PBE0 run on CdHgZn2TeSe3 (Cm) finished: G_H = 20.83 GPa, isotropic Young's modulus in the Voigt–Reuss–Hill (VRH) scheme = 55.24 GPa, highest zone-center phonon frequency of the computed cell = 193.3 cm⁻¹, enthalpy of mixing ΔH_mix from the P-42m end members CdHgZn2Se4 and CdHgZn2Te4 = 13.68 meV per atom, ν (Hill average) = 0.326, v_L (polycrystal) = 3.630 km s⁻¹
PET-OMAD-S (machine-learned potential) run on tetragonal ordered Mg0.25Cd0.5Zn0.25S (P-42m, no. 111) finished: G_H = 20.45 GPa, isotropic Young's modulus in the Voigt–Reuss–Hill (VRH) scheme = 55.31 GPa, elastic modulus C11 = 78.96 GPa, elastic modulus C12 = 54.12 GPa, elastic modulus C13 = 54.45 GPa, elastic modulus C33 = 77.51 GPa
MACE-MPA-0 (machine-learned potential) run on trigonal Be5MgS4Te2 (P3m1, no. 156) finished: G_H = 33.47 GPa, isotropic Young's modulus in the Voigt–Reuss–Hill (VRH) scheme = 86.15 GPa, elastic modulus C11 = 111.9 GPa, elastic modulus C12 = 46.34 GPa, elastic modulus C13 = 37.39 GPa, elastic modulus C33 = 142.5 GPa
PET-OMat-S (machine-learned potential) run on cubic ordered Hf0.5Ti0.5Ni2 (F-43m, no. 216) finished: G_H = 73.02 GPa, isotropic Young's modulus in the Voigt–Reuss–Hill (VRH) scheme = 193.0 GPa, elastic modulus C11 = 259.5 GPa, elastic modulus C12 = 140.9 GPa, elastic modulus C44 = 83.89 GPa, ν (Hill average) = 0.322